Calculated properties

Q: What does HSE06 give for a substitutional platinum impurity at the magnesium site in MgO in Fm-3m (charge +1, spin 1/2, about D4h symmetry, nucleus: Pt with 6 O at 2.06 to 2.26 Å, part of the defect and with the most spin) (remark: transition-metal guests' couplings missed their lab check; much of the isotropic part may be the PAW potential's error; the orbital term is left out, and may be large)?
A: The smallest-magnitude principal value of the ¹⁹⁵Pt hyperfine tensor is 290 MHz, the middle-magnitude principal ¹⁹⁵Pt HFCC is -434 MHz, the largest-magnitude principal ¹⁹⁵Pt HFCC is -434 MHz and the core-polarisation contribution to the ¹⁹⁵Pt Fermi-contact hyperfine constant is -1282 MHz.

Q: What does HSE06 give for Ga vacancy point defect near the junction of GaN(0001) and Al0.5Ga0.5N lattice-coherent with it in the plane (GaN side of interface 1, the Ga-face (0001) of GaN facing Al0.5Ga0.5N, 6.2 Å in, 4 N neighbours) (remark: one site in one model; a metastable level; the defect moves or rebonds away from this site; a broken-symmetry spin state; this method missed its lab check; includes rebonding)?
A: The vertical transition level relative to the valence band maximum of GaN, q = +2 → +1 is 2.00 eV, the structural relaxation energy after vertical charging, q = +2 to q = +1 is 1.03 eV and the mass-weighted distortion ΔQ (+2/+1) is 12.0 amu^½ Å.

Task: estimate the r2SCAN ΔSCF on r2SCAN+rVV10 geometries result for a surface N atom (bonded to 5 Ti, and to In of the adsorbate; 0.1 Å below the adsorbate-free surface's top heavy atom) beside the adsorbed product of the step InMe3 → InMe2* + Me* on bare TiN(100) (coverage 0.86 per nm²) (remark: its lab check passed, but had no case like this; the product may have lower forms).
Answer: N 1s core-level binding energy relative to EF (calibrated against one experimental peak) 396.88 eV, N 1s binding energy shift relative to the substrate peak -0.34 eV, initial-state component of the N 1s binding energy shift with respect to the substrate line -0.22 eV and final-state contribution to the N 1s core-level shift relative to the substrate peak -0.12 eV

Q: What does PBEsol on HSE06 geometries give for a substitutional sulfur impurity at the oxygen site in monoclinic Ga2O3 (charge +3, spin 1/2, on the O site with 3 Ga at a mean 1.91 Å, about C1 symmetry, nucleus: Ga with 3 O at 1.78 to 1.81 Å and 1 S at 2.36 Å, 2.36 Å from the atom with the most spin) (remark: this charge is never the stable one; the isotropic part lacks core polarization)?
A: The ⁶⁹Ga isotropic hyperfine coupling is -22.1 MHz and the Ga-69 dipolar hyperfine constant A_dip (A∥ = A_iso + 2A_dip) is -0.70 MHz.

Task: estimate the r2SCAN+rVV10//rev-vdW-DF2 result for adsorbed MoO2F2 on Mo(110) with preadsorbed NH at 10.7 per nm² (lateral cell area: 1.12 nm²) (remark: the same calculation in rev-vdW-DF2 missed its lab check on clean surfaces; the layer rearranges into a higher form than its reference, and a lower one may exist; it may split as it lands).
Answer: change in adsorbate binding energy from the clean surface (positive = weakened, negative = strengthened) 1.37 eV

Q: What does r2SCAN+rVV10 give for ZrO2:Ti (12.5 cat%) in the monoclinic P21/c phase (in-plane lattice fixed to the polar phase's (111) plane at 0% biaxial strain, most stable orientation of this phase, one Zr28Ti4O64 special quasirandom structure) (remark: not checked against measurements; the monoclinic phase is strongly distorted)?
A: The energy above the polar Pca2_1 film is 21.1 meV per formula unit.

Task: estimate the HSE06 result for a tungsten interstitial in Si2CN4 in Aea2 (remark: a lower state may be missing; spin-orbit coupling matters here, and is left out; less sure for a partly filled d or f shell; the carriers may be the host's own; a charge may not be stable; the host's gap may be too narrow; this method missed its lab check).
Answer: (+3/+2) thermodynamic transition level above the valence band edge 0.38 eV, (+3/+2) thermodynamic transition level below the conduction band edge 5.40 eV, (−1/−3) thermodynamic transition level above the valence band edge 5.07 eV and (−1/−3) thermodynamic transition level below the conduction band edge 0.72 eV

Q: What does PBEsol give for the band of the torsion of OH bonded to Si (one mode per cell) at the reacting site after the step O-HfCl(OH)2* + H2O → O-Hf(OH)3* + HCl (earlier: HfCl4 binds at O-H and loses Cl as HCl, then H2O replaces the grafted group's Cl with OH, releasing HCl (twice)) on alpha-cristobalite SiO2 (101) surface carrying 4.9 × 10¹⁴ single silanols/cm² (A_cell = 1.6 nm²) (remark: not checked against measurements; the product may have lower forms)?
A: The infrared intensity per cell for polarization perpendicular to the surface is 17 km/mol.

Q: What does harmonic transition-state theory on r2SCAN+rVV10//rev-vdW-DF2 give for the reaction Ir(EtCp)(cod)* → Ir(cyclo[C(CHCH3)CHCHCHCH])(cod)* + H* on Ir(211) precovered with 7.7 NH per nm² (1.82 nm² cell, cod: 1,5-cyclooctadiene) (remark: the same calculation in rev-vdW-DF2 missed its lab check on clean surfaces' barriers; an adsorbed state may be short-lived; may be too fast, as any rise to the separated fragments isn't counted)?
A: The log10 of the rate constant of the forward reaction in s⁻¹ at 200 °C is 0.1, the log10 of the rate constant of the forward reaction in s⁻¹ at 300 °C is 2.3 and the log10 of the rate constant of the forward reaction in s⁻¹ at 400 °C is 4.0.

Q: What does transition-state theory with Eckart tunneling on r2SCAN-D4//ωB97X-D3(BJ) give for the gas-phase reaction Ru(C2H5)Cp(CO)2 + SiH(CH3)3 → RuHCp(CO)2 + Si(CH2CH3)(CH3)3 (remark: not checked against measurements; part of the path wasn't followed, so the barrier may be higher)?
A: The log₁₀ of the second-order rate constant (cm³ molecule⁻¹ s⁻¹) in the infinite-pressure limit at 100 °C is -41.1, the log₁₀ of the second-order rate constant (cm³ molecule⁻¹ s⁻¹) in the infinite-pressure limit at 200 °C is -35.7, the log₁₀ of the second-order rate constant (cm³ molecule⁻¹ s⁻¹) in the infinite-pressure limit at 300 °C is -32.2 and the log₁₀ of the second-order rate constant (cm³ molecule⁻¹ s⁻¹) in the infinite-pressure limit at 400 °C is -29.7.

Task: estimate the r2SCAN+rVV10 on r2SCAN geometries result for one impact of a neutral 25 eV Ar atom on reconstructed variant of F-bearing amorphous Al2O3 (vertical incidence, aimed 0.1 Å from the highest Al, line passing 0.84 Å from an F at z = +1.3 Å and 0.10 Å from an Al at z = 0 (z up from the top), slab 0 K) (remark: not checked against measurements; one trajectory, not a mean; a learned potential made the glass).
Answer: residual energy change ΔE (relaxed slab and departed species at rest minus unperturbed slab and free projectile) 1.40 eV

Task: estimate the r2SCAN+rVV10 result for a C atom (bonded to 2 C and O) of intact adsorbed hexafluoroacetylacetone (enol) on amorphous HfO2 with 6.7 F atoms/nm² (coverage 0.84 × 10¹⁴ cm⁻²) (remark: one small patch, and a learned potential made the glass; the surface is metastable, as it has a lower form; a bond of the surface opens).
Answer: d_min(C–C) 1.33 angstrom, d_max(C–C) 1.52 angstrom, bond length d(C-O) 1.36 angstrom and vertical offset Δz from the highest non-H atom of the pre-adsorption surface -0.7 angstrom

Task: estimate the DLPNO-CCSD(T)/CBS//B3LYP-D4 plus ωB97M-V/SMD solvation result for the aqueous cleavage of the Si-N bond of SiF3-NHSiH3 (a cluster model of silicon nitride) by HF2⁻ (2 further explicit waters, etchant at 1 mol/L, associative path) (remark: this method missed its lab check).
Answer: ΔG(separated reactants → reactant complex) at 25 °C 23.3 kJ/mol, Gibbs energy of activation for TS1 measured from the separated reactants (Si-F formation and H transfer, 25 °C) 24.7 kJ/mol, Gibbs free energy of the first intermediate (adduct) relative to the separated reactants at 25 °C -18.6 kJ/mol, Gibbs free energy change from the separated reactants to the second intermediate, an adduct, at 25 °C 2.8 kJ/mol, Int3 adduct free energy vs. free reactants (25 °C) -49.1 kJ/mol and ΔG(TS4) vs. separated reactants (Si–N cleavage, 25 °C) -23.4 kJ/mol

Q: What does r²SCAN give for a defect pair of a substitutional nitrogen impurity at the arsenic site and an arsenic vacancy defect in zinc-blende GaAs in F-43m (charge +3, Cs symmetry, local vibrational mode: the 3rd highest of 3)?
A: The mode frequency (harmonic) is 405 1/cm, the harmonic vibrational frequency (64-site supercell, single k-point) is 400 1/cm and the localised-mode wavenumber in the harmonic approximation for ¹⁵N rather than ¹⁴N on the defect's N site is 392 1/cm.

Task: estimate the PBEsol result for the Co_5 cluster supported on bare rutile TiO2(110) (most stable configuration found, no reaction with the surface) (remark: the same calculation in r2SCAN+rVV10 missed its lab check; an atom lies within the surface; includes the cost of raising sunken adatoms to the surface; depends on the slab's thickness).
Answer: energy per atom to break the cluster up completely into isolated adatoms on the surface 0.01 eV and dissociation energy for loss of one atom as an isolated adatom 0.81 eV

Q: What does DD-PBE0 on HSE06 geometries give for Sr on Al's site in wurtzite AlN in P63mc (charge +1, spin 1, about Cs symmetry, nucleus: Al with 4 N at 1.87 to 1.90 Å, 4.5 Å from the atom with the most spin, mean of 2 alike)?
A: The ²⁷Al nuclear quadrupole coupling constant (NQCC) is -2.19 MHz and the net unpaired spin inside the atomic Voronoi polyhedron is 0.005 electrons.